With RPBE against the same mixture, we obtain for CeOs3B2 (space group P6/mmm) (compare: mixture) an energy in RPBE above the mixture of its competing phases of 41 meV per atom.
Calculations on CsLa₂CuSe₆ (space group C2/c) (compare: mixture) with RPBE against the same mixture yield an energy in RPBE above the mixture of its competing phases of -28 meV per atom.
Calculations on Gd(OH)₃·H₂O (space group P2₁) (compare: mixture) with RPBE against the same mixture yield an energy in RPBE above the mixture of its competing phases of 6 meV per atom.
Calculations on Ba₃Ge₇S₁₇ (space group P1) (compare: mixture) with RPBE against the same mixture yield an energy in RPBE above the mixture of its competing phases of 54 meV per atom.
With RPBE against the same mixture, we obtain for ThOs3B2 (space group P6/mmm) (compare: mixture) an energy in RPBE above the mixture of its competing phases of 72 meV per atom.
With RPBE against the same mixture, we obtain for Ni₃PdS₄ (space group P4₂/m) (compare: mixture) an energy in RPBE above the mixture of its competing phases of 14 meV per atom.
With RPBE against the same mixture, we obtain for Pr₃Pt₃Bi₄ (space group I4̄3d) (compare: mixture) an energy in RPBE above the mixture of its competing phases of 65 meV per atom.
Calculations on LuZrNS2 (space group P21/c) (compare: mixture) with RPBE against the same mixture yield an energy in RPBE above the mixture of its competing phases of 99 meV per atom.
With RPBE against the same mixture, we obtain for Cr₅As₃ (space group Pnma) (compare: mixture) an energy in RPBE above the mixture of its competing phases of 129 meV per atom.
Calculations on Ni₂GaAl (space group Fm3̄m) (compare: mixture) with RPBE against the same mixture yield an energy in RPBE above the mixture of its competing phases of 27 meV per atom.
With RPBE against the same mixture, we obtain for KRh4Zn2P2 (space group P4/mmm) (compare: mixture) an energy in RPBE above the mixture of its competing phases of 28 meV per atom.
With RPBE against the same mixture, we obtain for AgHgAsTe₃ (space group Cc) (compare: mixture) an energy in RPBE above the mixture of its competing phases of 11 meV per atom.
Calculations on Tm₂In (space group P6₃/mmc) (compare: mixture) with RPBE against the same mixture yield an energy in RPBE above the mixture of its competing phases of -8 meV per atom.
With RPBE against the same mixture, we obtain for ZnTi(BO₃)₂ (space group R3̄) (compare: mixture) an energy in RPBE above the mixture of its competing phases of 59 meV per atom.
Calculations on Y₂Pt₃Si (space group P1̄) (compare: mixture) with RPBE against the same mixture yield an energy in RPBE above the mixture of its competing phases of 32 meV per atom.
Calculations on Lu₃Ni₂TaO₉ (space group P2₁2₁2₁) (compare: mixture) with RPBE against the same mixture relaxed again yield an energy in RPBE above the mixture of its competing phases of 54 meV per atom.
With RPBE against the same mixture, we obtain for Rb₂NiMnBr₆ (space group Fm3̄m) (compare: mixture) an energy in RPBE above the mixture of its competing phases of 51 meV per atom.
Calculations on LaCuBi2 (space group P4/nmm) (compare: mixture) with RPBE against the same mixture yield an energy in RPBE above the mixture of its competing phases of -6 meV per atom.
Calculations on KAu3Se2 (space group P-3m1) (compare: mixture) with RPBE against the same mixture yield an energy in RPBE above the mixture of its competing phases of -101 meV per atom.
Calculations on CsRb₄F₅ (space group C2/m) (compare: mixture) with RPBE against the same mixture yield an energy in RPBE above the mixture of its competing phases of 29 meV per atom.
Calculations on K₃O(N₃) (space group P4/mbm) (compare: mixture) with RPBE against the same mixture yield an energy in RPBE above the mixture of its competing phases of -12 meV per atom.
Calculations on Pd₂AgGa (space group P4/mmm) (compare: mixture) with RPBE against the same mixture yield an energy in RPBE above the mixture of its competing phases of 36 meV per atom.
Calculations on Cu₂TeS₃ (space group Cm) (compare: mixture) with RPBE against the same mixture yield an energy in RPBE above the mixture of its competing phases of -22 meV per atom.
Calculations on LaIr3B2 (space group P6/mmm) (compare: mixture) with RPBE against the same mixture yield an energy in RPBE above the mixture of its competing phases of 39 meV per atom.
Calculations on Ba2La3As4 (space group R-3m) (compare: mixture) with RPBE against the same mixture yield an energy in RPBE above the mixture of its competing phases of 17 meV per atom.
With RPBE against the same mixture, we obtain for Heusler LiPd₂Si (compare: mixture) an energy in RPBE above the mixture of its competing phases of -28 meV per atom.